First-principles data

[phonons alone in r2SCAN, at 300 K] CuSe2 [#205]: electron mean free path λ at 300 K (r2SCAN) = 3.4 nm